Simulation summary

Within r2SCAN+rVV10, the Ru/o-Hf0.5Zr0.5O2/Ru stack in short circuit ((111)-oriented Pca2_1 film, (0001)-oriented metal) (6 cation planes thick, ordered alloy, hcp Ru strained to fit the film, abrupt single-domain model, polarization counted from cubic fluorite, with La in place of all the outermost cations and 1/2 O removed for each outermost cation at its top interface, polarized toward the top interface) (remark: not checked against measurements) is found to have an out-of-plane zero-field polarization of the structure in the film's middle (counted from cubic fluorite) of 36.9 μC/cm², an electric displacement field in the film's middle of 38.3 μC/cm², an out-of-plane strain in the film's middle (relative to the bulk at the same in-plane lattice) of 0.1 % and a mean out-of-plane polar cation-anion offset in the bulk of 0.17 Å. Within r2SCAN+rVV10, a wurtzite AlN(0001) film sandwiched between two Ni(111) electrodes under short-circuit boundary conditions (8 cation layers thick, fcc Ni strained to match the film, abrupt interfaces, single domain) (remark: not checked against measurements) is found to have an out-of-plane zero-field polarization of the structure in the film's middle (counted from the layered hexagonal structure) of 135.8 μC/cm², an electric displacement field in the film's middle of 136.4 μC/cm², an out-of-plane strain in the film's middle (relative to the bulk at the same in-plane lattice) of 0.1 % and a mean out-of-plane polar cation-anion offset in the bulk of 0.59 Å. a shorted capacitor of polar (Pca21) Hf0.5Zr0.5O2 (001) between V-ended VN(111) electrodes (8 cation planes thick, ordered alloy, rock-salt VN strained to fit the film, abrupt single-domain model, polarization counted from cubic fluorite) was studied in r2SCAN+rVV10 (remark: not checked against measurements), where its out-of-plane zero-field polarization of the structure in the film's middle (counted from cubic fluorite) equals 58.9 μC/cm², its electric displacement field in the film's middle equals 59.8 μC/cm², its out-of-plane strain in the film's middle (relative to the bulk at the same in-plane lattice) equals -0.3 % and its mean out-of-plane polar cation-anion offset in the bulk equals 0.29 Å. Within r2SCAN+rVV10, a polar Pca2_1 Hf0.5Zr0.5O2(001) slab between the O faces of two IrO2(100) electrodes shorted together (8 cation planes thick, ordered alloy, rutile IrO2 strained to fit the film, abrupt single-domain model, polarization counted from cubic fluorite) (remark: not checked against measurements; the film became distorted at an interface) is found to have an out-of-plane zero-field polarization of the structure in the film's middle (counted from cubic fluorite) of 31.7 μC/cm², an electric displacement field in the film's middle of 27.1 μC/cm², an out-of-plane strain in the film's middle (relative to the bulk at the same in-plane lattice) of 0.6 % and a mean out-of-plane polar cation-anion offset in the bulk of 0.29 Å. tetragonal-phase (P4mm) BaTiO3(001) with RuO2-terminated SrRuO3(001) top and bottom contacts shorted together (17 cation planes thick, ending in BaO, cubic perovskite SrRuO3 strained to fit the film, abrupt single-domain model, with Ca in place of all the outermost cations at its top interface, polarized away from the top interface) was studied in r2SCAN+rVV10 (remark: not checked against measurements; a band edge is near the Fermi level in r2SCAN+rVV10, so carriers may spill into the film), where its out-of-plane zero-field polarization of the structure in the film's middle equals 22.2 μC/cm². Within r2SCAN+rVV10, a capacitor at V = 0 (film: wurtzite GaN (0001), both electrodes: NbN (111) with N termination) (8-cation-layer monodomain film, abrupt interfaces, NaCl-type NbN strained to match) (remark: not checked against measurements) is found to have an out-of-plane zero-field polarization of the structure in the film's middle (counted from the layered hexagonal structure) of 132.9 μC/cm², an electric displacement field in the film's middle of 131.6 μC/cm², an out-of-plane strain in the film's middle (relative to the bulk at the same in-plane lattice) of -0.1 % and a mean out-of-plane polar cation-anion offset in the bulk of 0.64 Å. Within r2SCAN+rVV10, a wurtzite Al0.67Sc0.33N(0001) film sandwiched between two Pt(111) electrodes under short-circuit boundary conditions (monodomain ferroelectric 10 cation layers thick, fcc Pt strained to be commensurate with it, less abundant cation ordered into zigzag chains, sharp interfaces) (remark: not checked against measurements) is found to have an out-of-plane zero-field polarization of the structure in the film's middle (counted from the layered hexagonal structure) of 107.8 μC/cm², an electric displacement field in the film's middle of 108.5 μC/cm², an out-of-plane strain in the film's middle (relative to the bulk at the same in-plane lattice) of 0.2 % and a mean out-of-plane polar cation-anion offset in the bulk of 0.50 Å. a capacitor at V = 0 (film: wurtzite ZnO (0001), both electrodes: TaN (111) with Ta termination) (thickness 8 cation planes, NaCl-type TaN strained to the film, monodomain) was studied in r2SCAN+rVV10 (remark: not checked against measurements; an interface reacted; carriers spilled into the film in r2SCAN+rVV10, so barriers and fields reflect a pinned band edge, not the interface), where its out-of-plane zero-field polarization of the structure in the film's middle (counted from the layered hexagonal structure) equals 84.9 μC/cm². a capacitor at V = 0 (film: wurtzite Al0.75Sc0.25N (0001), both electrodes: TaC (111) with Ta termination) (film thickness 8 cation planes, less abundant cation ordered in zigzag chains, rock-salt-structured TaC strained in-plane to match the film, atomically sharp interfaces, single-domain state) was studied in r2SCAN+rVV10 (remark: not checked against measurements), where its out-of-plane zero-field polarization of the structure in the film's middle (counted from the layered hexagonal structure) equals 113.1 μC/cm², its electric displacement field in the film's middle equals 110.6 μC/cm², its out-of-plane strain in the film's middle (relative to the bulk at the same in-plane lattice) equals -0.6 % and its mean out-of-plane polar cation-anion offset in the bulk equals 0.55 Å. the W/o-Hf0.5Zr0.5O2/W stack in short circuit ((001)-oriented Pca2_1 film, (110)-oriented metal) (8 cation planes thick, ordered alloy, bcc W strained to fit the film, abrupt single-domain model, polarization counted from cubic fluorite, with Ta in place of all the outermost cations and 1/2 O added for each outermost cation at its top interface, polarized away from the top interface) was studied in r2SCAN+rVV10 (remark: not checked against measurements), where its out-of-plane zero-field polarization of the structure in the film's middle (counted from cubic fluorite) equals 54.6 μC/cm², its electric displacement field in the film's middle equals 54.6 μC/cm², its out-of-plane strain in the film's middle (relative to the bulk at the same in-plane lattice) equals -0.1 % and its mean out-of-plane polar cation-anion offset in the bulk equals 0.29 Å. Within r2SCAN+rVV10, the W/o-ZrO2/W stack in short circuit ((001)-oriented Pca2_1 film, (110)-oriented metal) (film thickness 6 cation planes, BCC W electrodes strained to the film, sharp interfaces, single domain, cubic fluorite reference for P) (remark: not checked against measurements; the film is so thin that its interfaces distort its middle) is found to have an out-of-plane zero-field polarization of the structure in the film's middle (counted from cubic fluorite) of 57.0 μC/cm², an electric displacement field in the film's middle of 57.6 μC/cm² and an out-of-plane strain in the film's middle (relative to the bulk at the same in-plane lattice) of -0.4 %. a shorted capacitor of wurtzite ZnO (0001) between Al(111) electrodes (8 cation planes thick, fcc Al strained to fit the film, single domain) was studied in r2SCAN+rVV10 (remark: not checked against measurements; an electrode reconstructed; an interface reacted; carriers spilled into the film in r2SCAN+rVV10, so barriers and fields reflect a pinned band edge, not the interface), where its out-of-plane zero-field polarization of the structure in the film's middle (counted from the layered hexagonal structure) equals 85.5 μC/cm². a shorted capacitor of polar (Pca21) Hf0.5Zr0.5O2 (001) between Mo(110) electrodes (8 cation planes thick, ordered alloy, bcc Mo strained to fit the film, abrupt single-domain model, polarization counted from cubic fluorite, with La in place of all the outermost cations and 1/2 O removed for each outermost cation at its top interface, polarized away from the top interface) was studied in r2SCAN+rVV10 (remark: not checked against measurements), where its out-of-plane zero-field polarization of the structure in the film's middle (counted from cubic fluorite) equals 48.1 μC/cm², its electric displacement field in the film's middle equals 46.1 μC/cm², its out-of-plane strain in the film's middle (relative to the bulk at the same in-plane lattice) equals 0.2 % and its mean out-of-plane polar cation-anion offset in the bulk equals 0.29 Å. Within r2SCAN+rVV10, a shorted capacitor of wurtzite GaN (0001) between Cu(111) electrodes (8 cation planes thick, fcc Cu strained to fit the film, abrupt single-domain model) (remark: not checked against measurements) is found to have an out-of-plane zero-field polarization of the structure in the film's middle (counted from the layered hexagonal structure) of 134.1 μC/cm², an electric displacement field in the film's middle of 134.4 μC/cm², an out-of-plane strain in the film's middle (relative to the bulk at the same in-plane lattice) of -0.1 % and a mean out-of-plane polar cation-anion offset in the bulk of 0.64 Å. Within r2SCAN+rVV10, a shorted capacitor of wurtzite GaN (0001) between N-ended ZrN(111) electrodes (8 cation planes thick, rock-salt ZrN strained to fit the film, abrupt single-domain model) (remark: not checked against measurements; carriers spilled into the film in r2SCAN+rVV10, so barriers and fields reflect a pinned band edge, not the interface) is found to have an out-of-plane zero-field polarization of the structure in the film's middle (counted from the layered hexagonal structure) of 136.4 μC/cm² and an electric displacement field in the film's middle of 139.7 μC/cm². a shorted capacitor of tetragonal (P4mm) PbTiO3 (001) between Pt(001) electrodes (17 cation planes thick, ending in PbO, fcc Pt strained to fit the film, single domain, with Ba in place of all the outermost cations at its top interface, polarized away from the top interface) was studied in r2SCAN+rVV10 (remark: not checked against measurements; an interface reacted), where its out-of-plane zero-field polarization of the structure in the film's middle equals 85.2 μC/cm², its electric displacement field in the film's middle equals 84.1 μC/cm² and its out-of-plane strain in the film's middle (relative to the bulk at the same in-plane lattice) equals -0.7 %. Within r2SCAN+rVV10, a Pca2_1-phase Hf0.5Zr0.5O2(001) slab between two TaN(001) contacts held at the same potential (abrupt monodomain MFM stack, ordered alloy of 8 cation layers, rs-TaN strained to the ferroelectric's lattice, P with respect to cubic fluorite) (remark: not checked against measurements; the electrode is strained by up to 6.9%) is found to have an out-of-plane zero-field polarization of the structure in the film's middle (counted from cubic fluorite) of 50.1 μC/cm², an electric displacement field in the film's middle of 49.2 μC/cm² and an out-of-plane strain in the film's middle (relative to the bulk at the same in-plane lattice) of 0.2 %. a shorted capacitor of polar (Pca21) ZrO2 (001) between IrAl(110) electrodes (8 cation planes thick, CsCl-type IrAl strained to fit the film, abrupt single-domain model, polarization counted from cubic fluorite) was studied in r2SCAN+rVV10 (remark: not checked against measurements), where its out-of-plane zero-field polarization of the structure in the film's middle (counted from cubic fluorite) equals 58.0 μC/cm², its out-of-plane strain in the film's middle (relative to the bulk at the same in-plane lattice) equals -0.3 % and its mean out-of-plane polar cation-anion offset in the bulk equals 0.29 Å. Within r2SCAN+rVV10, a wurtzite GaN(0001) capacitor with Re(0001) electrodes under short-circuit boundary conditions (8 cation planes thick, hcp Re strained to fit the film, abrupt single-domain model) (remark: not checked against measurements) is found to have an out-of-plane zero-field polarization of the structure in the film's middle (counted from the layered hexagonal structure) of 136.0 μC/cm², an electric displacement field in the film's middle of 138.6 μC/cm², an out-of-plane strain in the film's middle (relative to the bulk at the same in-plane lattice) of 0.0 % and a mean out-of-plane polar cation-anion offset in the bulk of 0.64 Å. a polar Pca2_1 Hf0.5Zr0.5O2(001) slab between the Ti faces of two TiC(111) electrodes shorted together (abrupt monodomain MFM stack, ordered alloy of 8 cation layers, rs-TiC strained to the ferroelectric's lattice, P with respect to cubic fluorite) was studied in r2SCAN+rVV10 (remark: not checked against measurements; the film became distorted at an interface), where its out-of-plane zero-field polarization of the structure in the film's middle (counted from cubic fluorite) equals 50.2 μC/cm², its electric displacement field in the film's middle equals 49.5 μC/cm², its out-of-plane strain in the film's middle (relative to the bulk at the same in-plane lattice) equals 0.2 % and its mean out-of-plane polar cation-anion offset in the bulk equals 0.29 Å. a TiN/Hf0.5Zr0.5O2/TiN capacitor (polar Pca2_1 (001) film, (110) electrodes, short-circuited) (abrupt monodomain MFM stack, ordered alloy of 8 cation layers, rs-TiN strained to the ferroelectric's lattice, P with respect to cubic fluorite) was studied in r2SCAN+rVV10 (remark: not checked against measurements), where its out-of-plane zero-field polarization of the structure in the film's middle (counted from cubic fluorite) equals 40.0 μC/cm², its electric displacement field in the film's middle equals 37.1 μC/cm², its out-of-plane strain in the film's middle (relative to the bulk at the same in-plane lattice) equals 0.5 % and its mean out-of-plane polar cation-anion offset in the bulk equals 0.29 Å. a capacitor at V = 0 (film: wurtzite Al0.67Sc0.33N (0001), both electrodes: NbN (111) with N termination) (film thickness 8 cation planes, less abundant cation ordered in zigzag chains, rock-salt-structured NbN strained in-plane to match the film, atomically sharp interfaces, single-domain state) was studied in r2SCAN+rVV10 (remark: not checked against measurements; the electrode is strained by up to 5.0%; an electrode reconstructed), where its out-of-plane zero-field polarization of the structure in the film's middle (counted from the layered hexagonal structure) equals 106.8 μC/cm², its electric displacement field in the film's middle equals 106.5 μC/cm² and its out-of-plane strain in the film's middle (relative to the bulk at the same in-plane lattice) equals 0.1 %. Within r2SCAN+rVV10, a shorted capacitor of polar (Pca21) Hf0.5Zr0.5O2 (001) between NbN(001) electrodes (8 cation planes thick, ordered alloy, rock-salt NbN strained to fit the film, abrupt single-domain model, polarization counted from cubic fluorite) (remark: not checked against measurements; the electrode is strained by up to 6.6%; the film became distorted at an interface) is found to have an out-of-plane zero-field polarization of the structure in the film's middle (counted from cubic fluorite) of 43.0 μC/cm², an electric displacement field in the film's middle of 40.9 μC/cm² and an out-of-plane strain in the film's middle (relative to the bulk at the same in-plane lattice) of 0.3 %. a wurtzite GaN(0001) capacitor with Zr(0001) electrodes under short-circuit boundary conditions (8 cation planes thick, hcp Zr strained to fit the film, single domain) was studied in r2SCAN+rVV10 (remark: not checked against measurements; an electrode reconstructed; an interface reacted), where its out-of-plane zero-field polarization of the structure in the film's middle (counted from the layered hexagonal structure) equals 137.0 μC/cm², its electric displacement field in the film's middle equals 140.8 μC/cm² and its out-of-plane strain in the film's middle (relative to the bulk at the same in-plane lattice) equals 0.1 %.